Simulation summary

r²SCAN+rVV10 predicts that Fm-3m TaN(100) on R-3m Bi2Te3(0001) (remark: this method failed a lab check: work of separation) has a W_sep of 0.80 J/m2.
r²SCAN+rVV10 gives InTe(111)/Sn2S3(001) (remark: this method failed a lab check: work of separation) a W_sep of 0.35 J/m2.
r²SCAN+rVV10 predicts that a film of Ag(001) on IrSi(010) has a W_sep of 2.48 J/m2, a work of adhesion (capped at twice the metal surface energy) of 2.48 J/m2, an angle of contact of 23 ° and an interfacial spacing d of 2.02 Å.
r²SCAN+rVV10 predicts that R-3m TlErS2(0001) on I-42d MgSiAs2(110) has a W_sep of 0.24 J/m2, a shortest interfacial contact distance of 2.99 Å and a potential step due to the interface dipole of -0.36 eV.
r²SCAN+rVV10 gives P21/m PbTi3O7(100) on I-42d CuGaSe2(110) a W_sep of 0.77 J/m2, a shortest interfacial contact distance of 1.83 Å and a potential step due to the interface dipole of -0.61 eV.
r²SCAN+rVV10 predicts that a film of Y(0001) on B-terminated Mo2B(001) has a W_sep of 3.56 J/m2, a work of adhesion (capped at twice the metal surface energy) of 2.42 J/m2, an angle of contact of 0 ° and an interfacial spacing d of 1.81 Å.
r²SCAN+rVV10 predicts that CdSiAs2(101)/MgSiAs2(101), lattice match 2 has a W_sep of 1.73 J/m2, a shortest interfacial contact distance of 2.35 Å and an interface dipole barrier of 0.23 eV.
r²SCAN+rVV10 predicts that MoSe2(0001)/BaPdS2(010) has a W_sep of 0.44 J/m2, a shortest interfacial contact distance of 3.51 Å and a potential step due to the interface dipole of 0.86 eV.
r²SCAN+rVV10 gives a film of W(110) on MgAl2O4(001) (remark: this method failed a lab check: a work of adhesion's change between two substrates) a W_sep of 1.02 J/m2, a work of adhesion (capped at twice the metal surface energy) of 1.02 J/m2 and an angle of contact of 138 °.
r²SCAN+rVV10 gives P42/mnm GeO2(100) on P63mc CdSe(10-10) a W_sep of 0.32 J/m2, a shortest interfacial contact distance of 3.04 Å and a potential step due to the interface dipole of 0.50 eV.
r²SCAN+rVV10 predicts that I4/mcm Hf2Si(211) on F-43m GaN(110) (remark: this method failed a lab check: work of separation) has a W_sep of 2.77 J/m2.
r²SCAN+rVV10 predicts that AgInO2(11-20)/HfS2(0001) has a W_sep of 0.44 J/m2, a shortest interfacial contact distance of 2.82 Å and a potential step due to the interface dipole of -0.19 eV.
r²SCAN+rVV10 gives Mg2PN3(100)/SnO2(101) a W_sep of 2.57 J/m2, a shortest interfacial contact distance of 1.90 Å and a potential step due to the interface dipole of -3.07 eV.
r²SCAN+rVV10 gives BaSnF6(10-10)/SrO(100) a W_sep of 0.75 J/m2, a shortest interfacial contact distance of 2.06 Å and a potential step due to the interface dipole of 2.86 eV.
r²SCAN+rVV10 gives YSi(010)/Ba2Bi2O5(10-1) (remark: this method failed a lab check: work of separation) a W_sep of 2.17 J/m2.
r²SCAN+rVV10 gives SnO(001)/La2GeI2(0001) a W_sep of 0.21 J/m2, a shortest interfacial contact distance of 4.05 Å and a potential step due to the interface dipole of -0.30 eV.
r²SCAN+rVV10 gives Ir(100)/SnO(001) (remark: this method failed a lab check: work of separation) a W_sep of 2.87 J/m2.
r²SCAN+rVV10 predicts that Ta2C(0001)/Cu3Au(111) has a W_sep of 4.23 J/m2, a shortest interfacial contact distance of 2.58 Å and an interfacial contact potential of 0.06 eV.
r²SCAN+rVV10 predicts that P63mc ZnO(10-10) on Pnma Ca2Sn(100) has a W_sep of 1.86 J/m2, a shortest interfacial contact distance of 2.23 Å and a potential step due to the interface dipole of 1.61 eV.
r²SCAN+rVV10 predicts that TiN(001) on HfO2(111) (baddeleyite structure) (remark: this method failed a lab check: a work of adhesion's change between two substrates) has a W_sep of 0.82 J/m2, a work of adhesion (capped at twice the metal surface energy) of 0.82 J/m2 and an angle of contact of 123 °.
r²SCAN+rVV10 predicts that P63/mmc Be(0001) on Cc Ga2Se3(010) (remark: this method failed a lab check: work of separation) has a W_sep of 0.56 J/m2.
r²SCAN+rVV10 gives WC(11-20)/MoSe2(0001) (remark: this method failed a lab check: work of separation) a W_sep of 1.21 J/m2.
r²SCAN+rVV10 predicts that PdSi(101)/ZrSi(111) has a W_sep of 2.48 J/m2, a shortest interfacial contact distance of 2.30 Å and an interfacial contact potential of 0.69 eV.
r²SCAN+rVV10 predicts that WP2(010)/MgSiAs2(100) (remark: this method failed a lab check: work of separation) has a W_sep of 1.34 J/m2.
r²SCAN+rVV10 predicts that P-4m2 AlGaAs2(100) [zincblende (110)] on C2/c ZrMo2O8(001) has a W_sep of 0.88 J/m2, a shortest interfacial contact distance of 1.80 Å and a potential step due to the interface dipole of 0.15 eV.
r²SCAN+rVV10 predicts that I4/mmm TiAl3(101) on R-3m Bi2Se3(0001) (remark: this method failed a lab check: work of separation) has a W_sep of 1.73 J/m2.
r²SCAN+rVV10 predicts that TiB2(10-11)/CuAl2(110) has a W_sep of 2.77 J/m2, a shortest interfacial contact distance of 2.12 Å and an interfacial contact potential of 0.12 eV.
r²SCAN+rVV10 predicts that AlB2-type YSi2(10-10)/MgO(100) (remark: this method failed a lab check: work of separation) has a W_sep of 0.47 J/m2.
r²SCAN+rVV10 predicts that Ni2Si(001)/Cu2SiS3(010) (remark: this method failed a lab check: work of separation) has a W_sep of 1.99 J/m2.
r²SCAN+rVV10 gives TiN(001) on Y2O3(110) (bixbyite structure) (remark: this method failed a lab check: a work of adhesion's change between two substrates) a W_sep of 1.17 J/m2, a work of adhesion (capped at twice the metal surface energy) of 1.17 J/m2 and an angle of contact of 110 °.
r²SCAN+rVV10 predicts that CdZnTe2(001) [zincblende (100)]/RuSe2(100) has a W_sep of 0.97 J/m2, a shortest interfacial contact distance of 2.48 Å and a potential step due to the interface dipole of -0.51 eV.
r²SCAN+rVV10 gives CaCN2(01-12)/AlP(100) a W_sep of 1.03 J/m2, a shortest interfacial contact distance of 1.94 Å and a potential step due to the interface dipole of -2.34 eV.